Calculated properties

cubic barium titanium iron oxide (Ba$_2$TiFeO$_6$) (Fm$\bar{3}$m) by r²SCAN => electronic density of states near the Fermi level (within about 0.4 eV) 0.171 states/eV per atom, spin polarization near the Fermi level 85.67 %, maximum local spin moment 3.468 Bohr magnetons
D019 GaMn$_3$, Mn-site Hf (HfMn), 1-in-18 replacement by r²SCAN (remark: not the ground state) => electronic density of states near the Fermi level (within about 0.4 eV) 0.793 states/eV per atom, spin polarization near the Fermi level -45.48 %, total magnetization of the cell 55.99 Bohr magnetons, maximum local spin moment 3.613 Bohr magnetons
rhombohedral CrMn$_2$GeS$_6$ (R3), neutral Cr-on-Mn antisite (CrMn) (site 1 of 2), cell size N$_{atoms}$ = 30 by r²SCAN => electronic density of states near the Fermi level (within about 0.4 eV) 0.310 states/eV per atom, spin polarization near the Fermi level 35.61 %, total magnetization of the cell 30.82 Bohr magnetons, maximum local spin moment 4.087 Bohr magnetons
YPdBC (P4/nmm), neutral B vacancy, 32-atom cell by r²SCAN => electronic density of states near the Fermi level (within about 0.4 eV) 0.183 states/eV per atom
tetragonal platinum cadmium phosphide (Pt$_5$CdP) (P4/mmm), neutral Cd-on-P antisite (CdP), cell size N$_{atoms}$ = 28 by r²SCAN => electronic density of states near the Fermi level (within about 0.4 eV) 0.565 states/eV per atom
tetragonal GeSiC (I4$_1$md) by mBEEF => electronic density of states near the Fermi level (within about 0.4 eV) 0.103 states/eV per atom
YRhGe (Pnma) by r²SCAN => electronic density of states near the Fermi level (within about 0.4 eV) 0.478 states/eV per atom
α-MoB2 (P6/mmm), Zr substituting for Mo, 1 in 18 by GGA-PBEsol => electronic density of states near the Fermi level (within about 0.4 eV) 0.474 states/eV per atom